Calculated properties

DFT (PBEsol) gives Hf2Nb2C3As in P63/mmc a shear modulus of 148 GPa and a Young's modulus of 369 GPa.

r2SCAN meta-GGA gives Li4Mg2HfZr3N8 in R-3m a shear modulus of 127 GPa and a Young's modulus of 303 GPa.

r2SCAN meta-GGA predicts that AlB12C6N10 in Amm2 has a shear modulus of 85 GPa and a Young's modulus of 205 GPa.

r2SCAN meta-GGA predicts that Zr2GeSiAsTe in P4/nmm has a shear modulus of 67 GPa and a Young's modulus of 165 GPa.

r2SCAN meta-GGA predicts that Fe5Ga2Si in I4/mmm has a shear modulus of 73 GPa and a Young's modulus of 190 GPa.

r²SCAN+U gives NiFeTi2O6 in P1 a shear modulus of 79 GPa and a Young's modulus of 207 GPa.

r2SCAN meta-GGA gives Ti16N17 in P-6m2 a shear modulus of 194 GPa and a Young's modulus of 477 GPa.

r²SCAN+rVV10 predicts that Sc2Ni2SnTe in I-42d has a shear modulus of 71 GPa and a Young's modulus of 175 GPa.

r²SCAN+rVV10 predicts that PbZrI6 in P-31c has a shear modulus of 7 GPa and a Young's modulus of 17 GPa.

r²SCAN+U gives FeMo(BO3)2 in R-3 a shear modulus of 95 GPa and a Young's modulus of 245 GPa.

r2SCAN meta-GGA gives Zn2SiO5 in Imm2 a shear modulus of 32 GPa and a Young's modulus of 87 GPa.

r2SCAN meta-GGA predicts that NaTaO2 in P63/mmc has a shear modulus of 119 GPa and a Young's modulus of 291 GPa.

r²SCAN+rVV10 predicts that chalcopyrite BeGeP2 has a shear modulus of 71 GPa and a Young's modulus of 170 GPa.

r²SCAN+rVV10 gives CuHgBeAlTe4 in P2221 a shear modulus of 25 GPa and a Young's modulus of 64 GPa.

r²SCAN+rVV10 predicts that Bi2Mg4Al8Te13 in I-4 has a shear modulus of 18 GPa and a Young's modulus of 44 GPa.

r2SCAN meta-GGA predicts that La8Ni26Br3 in P2/m has a shear modulus of 20 GPa and a Young's modulus of 54 GPa.